At the HISS level, vanadium on the Al site in cubic AlAs (net spin 2 μB at charge 0 and 3 μB at charge -1) (remark: such values missed their lab check) shows an E_rel (q = 0, from the q = -1 geometry) of 0.24 eV, a S_HR in charge state 0, from the geometry of charge state -1 of 12, an effective phonon energy ħΩ in charge state 0, along the 0/-1 configuration coordinate of 19 meV, an E_rel (q = -1, from the q = 0 geometry) of 0.23 eV, a S_HR in charge state -1, from the geometry of charge state 0 of 11 and an effective phonon energy ħΩ in charge state -1, along the 0/-1 configuration coordinate of 19 meV.
According to DD-r2SCAN, a substitutional Tc impurity in diamond cubic Si (net spin 2 μB at charge +1 and 1 μB at charge 0) (remark: such values missed their lab check) has an E_rel (q = +1, from the q = 0 geometry) of 0.07 eV, a S_HR in charge state +1, from the geometry of charge state 0 of 2.0, an effective phonon energy ħΩ in charge state +1, along the +1/0 configuration coordinate of 35 meV, an E_rel (q = 0, from the q = +1 geometry) of 0.08 eV, a S_HR in charge state 0, from the geometry of charge state +1 of 2.1 and an effective phonon energy ħΩ in charge state 0, along the +1/0 configuration coordinate of 37 meV.
According to HISS, a defect pair of Al on the Ga site and Li on the Ga site in wurtzite GaN in P63mc (net spin 2 μB at charge 0 and 1 μB at charge -1) (remark: such values missed their lab check) has an E_rel (q = 0, from the q = -1 geometry) of 0.76 eV, a S_HR in charge state 0, from the geometry of charge state -1 of 18, an effective phonon energy ħΩ in charge state 0, along the 0/-1 configuration coordinate of 37 meV, an E_rel (q = -1, from the q = 0 geometry) of 0.88 eV, a S_HR in charge state -1, from the geometry of charge state 0 of 18 and an effective phonon energy ħΩ in charge state -1, along the 0/-1 configuration coordinate of 44 meV.
According to HISS, Hf on the Y site in cubic Y2O3 in Ia-3 (on the Y site with 6 O neighbours at a mean 2.28 Å, net spin 0 μB at charge +1 and 1 μB at charge 0, in a metastable form at charge +1) (remark: from an extrapolated curve; such values missed their lab check) has an E_rel (q = 0, from the q = +1 geometry) of 1.38 eV and a S_HR in charge state 0, from the geometry of charge state +1 of 36.